DFT results

r2SCAN meta-GGA run on In-Ga-Zn oxide (amorphous, 1:4:1 metal atomic ratio), Ga atom (bonded to 4 O; 3.42 Å from the defect) at interstitial H (charge -1; as H on metal; nearest metals Ga at 1.6 Å, Ga at 2.1 Å, In at 3.1 Å, Ga at 3.3 Å and Ga at 3.4 Å) (remark: not checked against measurements; a learned potential made the glass; usually not the lowest form at this charge; includes a lasting rearrangement of the glass; without the cell's charged background, about 0.2 eV higher per unit of positive charge; with the core hole its sign may differ) finished: Ga 1s binding energy shift in the initial-state approximation, relative to the Ga mean in the pristine film = 0.03 eV, initial-state contribution to the Ga 1s binding energy shift, referenced to the same atom with no defect present = 0.09 eV
r2SCAN meta-GGA run on In-Ga-Zn oxide (amorphous, 2:1:2 metal atomic ratio), Ga atom (neighbours O at 1.80, 1.84, 1.87 and 1.98 Å; nearest metal Zn at 2.89 Å), quenched, defect-free, sample ID 6 (remark: not checked against measurements; a learned potential made the glass) finished: Ga 1s binding energy shift in the initial-state approximation, relative to the Ga mean in the pristine film = 0.21 eV
r2SCAN meta-GGA run on amorphous gallium zinc oxide with an atomic Ga:Zn ratio of 2:1, Ga atom (bonded to 5 O; to 4 O without the defect; 3.00 Å from the defect) at an O vacancy holding two H (charge 0; as two H on metals; the missing O was bonded to 2 Ga and 1 Zn; nearest metals Ga at 1.7 Å, Zn at 1.8 Å, Ga at 2.1 Å, Ga at 3.0 Å and Ga at 3.3 Å) (remark: not checked against measurements; a learned potential made the glass; with the core hole its sign may differ) finished: Ga 1s binding energy shift in the initial-state approximation, relative to the Ga mean in the pristine film = -0.35 eV, initial-state contribution to the Ga 1s binding energy shift, referenced to the same atom with no defect present = -0.25 eV
r2SCAN meta-GGA run on amorphous indium gallium oxide with an atomic In:Ga ratio of 1:1, Ga atom (neighbours O at 1.89, 1.93, 1.97, 2.01 and 2.04 Å; nearest metal In at 3.01 Å), quenched, defect-free, sample ID 7 (remark: not checked against measurements; a learned potential made the glass) finished: Ga 1s binding energy shift in the initial-state approximation, relative to the Ga mean in the pristine film = -0.02 eV
r2SCAN meta-GGA run on amorphous indium gallium oxide with an atomic In:Ga ratio of 2:1, Ga atom (bonded to 5 O; 3.27 Å from the defect) at interstitial H (charge -1; as a hydroxyl; nearest metals Ga at 2.3 Å, Ga at 2.4 Å, In at 2.6 Å, In at 2.8 Å and Ga at 3.0 Å) (remark: not checked against measurements; a learned potential made the glass; it may ionize in a larger cell; metals trap two of the electrons, and in HSE06 such forms are almost never as stable as charge +1; includes a lasting rearrangement of the glass; without the cell's charged background, about 0.2 eV higher per unit of positive charge; with the core hole its sign may differ) finished: Ga 1s binding energy shift in the initial-state approximation, relative to the Ga mean in the pristine film = -0.42 eV, initial-state contribution to the Ga 1s binding energy shift, referenced to the same atom with no defect present = -0.24 eV
r2SCAN meta-GGA run on amorphous indium gallium oxide with an atomic In:Ga ratio of 1:5, Ga atom (bonded to 4 O; 3.50 Å from the defect) at interstitial H (charge -1; as H on metal; nearest metals Ga at 1.6 Å, Ga at 2.9 Å, In at 3.4 Å, In at 3.4 Å and Ga at 3.5 Å) (remark: not checked against measurements; a learned potential made the glass; usually not the lowest form at this charge; without the cell's charged background, about 0.2 eV higher per unit of positive charge; with the core hole its sign may differ) finished: Ga 1s binding energy shift in the initial-state approximation, relative to the Ga mean in the pristine film = 0.19 eV, initial-state contribution to the Ga 1s binding energy shift, referenced to the same atom with no defect present = 0.05 eV
r2SCAN meta-GGA run on amorphous Ga-Zn oxide (Ga:Zn = 1:5), Ga atom (bonded to 4 O; 2.80 Å from the defect) at an O vacancy holding two H (charge 0; as two H on metals; the missing O was bonded to 1 Ga and 3 Zn; nearest metals Ga at 1.6 Å, Zn at 2.1 Å, Zn at 2.2 Å, Zn at 3.0 Å and Zn at 3.5 Å) (remark: not checked against measurements; a learned potential made the glass; includes a lasting rearrangement of the glass; with the core hole its sign may differ) finished: Ga 1s binding energy shift in the initial-state approximation, relative to the Ga mean in the pristine film = -0.20 eV, initial-state contribution to the Ga 1s binding energy shift, referenced to the same atom with no defect present = -0.05 eV
r2SCAN meta-GGA run on amorphous Ga-Zn oxide (Ga:Zn = 5:1), Ga atom (bonded to 4 O; to 5 O without the defect; 3.70 Å from the defect) at interstitial H (charge -1; as a hydroxyl; nearest metals Ga at 2.3 Å, Ga at 2.6 Å, Ga at 2.7 Å, Zn at 3.0 Å and Ga at 3.2 Å) (remark: not checked against measurements; a learned potential made the glass; metals trap two of the electrons; includes a lasting rearrangement of the glass; without the cell's charged background, about 0.2 eV higher per unit of positive charge; with the core hole its sign may differ) finished: Ga 1s binding energy shift in the initial-state approximation, relative to the Ga mean in the pristine film = 0.01 eV, initial-state contribution to the Ga 1s binding energy shift, referenced to the same atom with no defect present = 0.07 eV
r2SCAN meta-GGA run on amorphous gallium zinc oxide with an atomic Ga:Zn ratio of 1:2, Ga atom (bonded to 4 O; 3.94 Å from the defect) at interstitial H (charge +1; as a hydroxyl; nearest metals Ga at 2.4 Å, Zn at 2.5 Å, Zn at 2.5 Å, Zn at 2.7 Å and Zn at 2.7 Å) (remark: not checked against measurements; a learned potential made the glass; includes a lasting rearrangement of the glass; without the cell's charged background, about 0.2 eV higher per unit of positive charge; with the core hole its sign may differ) finished: Ga 1s binding energy shift in the initial-state approximation, relative to the Ga mean in the pristine film = -0.25 eV, initial-state contribution to the Ga 1s binding energy shift, referenced to the same atom with no defect present = -0.06 eV
r2SCAN meta-GGA run on In-Ga-Zn oxide (amorphous, 3:2:1 metal atomic ratio), Ga atom (bonded to 4 O; 3.51 Å from the defect) at interstitial H (charge +1; as a hydroxyl; nearest metals Zn at 2.4 Å, In at 2.6 Å, Zn at 2.8 Å, Ga at 3.2 Å and Ga at 3.4 Å) (remark: not checked against measurements; a learned potential made the glass; without the cell's charged background, about 0.2 eV higher per unit of positive charge; with the core hole its sign may differ) finished: Ga 1s binding energy shift in the initial-state approximation, relative to the Ga mean in the pristine film = 0.43 eV, initial-state contribution to the Ga 1s binding energy shift, referenced to the same atom with no defect present = 0.01 eV
r2SCAN meta-GGA run on amorphous Ga2O3, Ga atom (bonded to 5 O; 3.07 Å from the defect) at an O vacancy with one H 3.0 Å away (charge -1; as H on metal; the missing O was bonded to 3 Ga; the metals nearest to the vacant site are Ga at 1.0 Å, Ga at 1.8 Å, Ga at 2.5 Å, Ga at 3.0 Å and Ga at 3.2 Å) (remark: not checked against measurements; a learned potential made the glass; metals trap two of the electrons; includes a lasting rearrangement of the glass; without the cell's charged background, about 0.2 eV higher per unit of positive charge; with the core hole its sign may differ) finished: Ga 1s binding energy shift in the initial-state approximation, relative to the Ga mean in the pristine film = -0.17 eV, initial-state contribution to the Ga 1s binding energy shift, referenced to the same atom with no defect present = -0.02 eV
r2SCAN meta-GGA run on In-Ga-Zn oxide (amorphous, 2:1:1 metal atomic ratio), Ga atom (neighbours O at 1.79, 1.86, 1.87 and 1.92 Å; nearest metal In at 3.02 Å; 3.35 Å from the defect) at interstitial H (charge +1; as a hydroxyl; nearest metals Ga at 2.4 Å, Ga at 2.6 Å, Ga at 2.8 Å, In at 3.1 Å and Zn at 3.1 Å) (remark: not checked against measurements; a learned potential made the glass; without the cell's charged background, about 0.2 eV higher per unit of positive charge; with the core hole its sign may differ) finished: Ga 1s binding energy shift in the initial-state approximation, relative to the Ga mean in the pristine film = 0.09 eV, initial-state contribution to the Ga 1s binding energy shift, referenced to the same atom with no defect present = 0.19 eV